Within r2SCAN on r2SCAN+rVV10 geometries, a Si atom (in Cl3Si; bonded to 3 Cl, and to As of the surface) of the adsorbed product of the step Si2Cl6 → SiCl3* + SiCl3* (SiCl3 = trichlorosilyl) on clean (110) surface of GaAs (adsorbed at an areal density of 0.74/nm²) (remark: the product may have lower forms) is found to have a ground-state q$_{Bader}$(Si) of 2.40 e, a Q$_{Bader}$ of Si (final state, incl. core-hole charge) of 1.58 e and a number of electrons gained by the adsorbate on core-hole formation from Bader analysis, which overestimates the charge transfer of 0.80. An In atom (bonded to 5 O; to 6 O without the defect; 2.48 Å from the defect) at an O vacancy (charge +2; the missing O was bonded to 3 In; nearest metals In at 2.3 Å, In at 2.4 Å, In at 2.5 Å, Zn at 3.2 Å and In at 3.4 Å) in amorphous In-Ga-Zn-O (In:Ga:Zn = 2:1:2) was studied in r2SCAN (remark: such values missed their lab check, which had only other elements; a learned potential made the glass; includes a lasting rearrangement of the glass; the sign means little, as η is near 1), where its quadrupole coupling constant C_Q of ¹¹⁵In equals 186 MHz and its η$_Q$ equals 0.98.